cubic intermetallic RuAl (Pm-3m), atomic chlorine adsorbed on the (110) surface, bulk-terminated (5 4 -1) vicinal surface with [1-11] steps and 10.9 Å wide terraces, Cl in a step site with 10.3 Å of step per Cl, coordinated to 1 Al and 1 Ru of the step edge | PBEsol | height above the unrelaxed step edge (the lower of its 2 distinct values): 1.63 Å | height above the unrelaxed step edge (the higher of its 2 distinct values): 1.67 Å | offset from the unrelaxed step edge towards the lower terrace: 0.79 Å | shortest Cl-Al distance (the lower of its 2 distinct values): 2.27 Å | shortest Cl-Al distance (the higher of its 2 distinct values): 2.30 Å
hexagonal Ru (P6_3/mmc), atomic boron adsorbed on the (0001) surface, unreconstructed, with the A step (close-packed, with a square microfacet), on the vicinal (01-19) surface with terraces 10.5 Å wide on average, between A and B steps in turn, one B per 8.1 Å of step, with B at the step, in an fcc hollow, bonded to 1 Ru of the step's foot and 2 Ru of the terrace | PBEsol | height above the unrelaxed step edge: -0.86 Å | offset from the unrelaxed step edge towards the lower terrace: 3.11 Å | shortest B-Ru distance: 2.00 Å
cubic Rh (Fm-3m), atomic hydrogen adsorbed on the (111) surface, non-reconstructed (332) vicinal, 12.3 Å terraces between close-packed type-B steps with triangular microfacets, H binding to 2 Rh on the step edge and 1 at the step bottom, H–H spacing 8.0 Å along the step | PBEsol | height above the unrelaxed step edge: -0.28 Å | offset from the unrelaxed step edge towards the lower terrace: 1.07 Å | shortest H-Rh distance: 1.83 Å
cubic Al (Fm-3m), atomic hydrogen adsorbed on the (111) surface, step-bound H* with 2 Al of the edge row in its first shell, 1 H* per 8.5 Å of close-packed B step (triangular microfacet), unreconstructed vicinal (332), 13.1 Å terraces | PBEsol | height above the unrelaxed step edge: 0.90 Å | offset from the unrelaxed step edge towards the lower terrace: 0.51 Å | shortest H-Al distance: 1.83 Å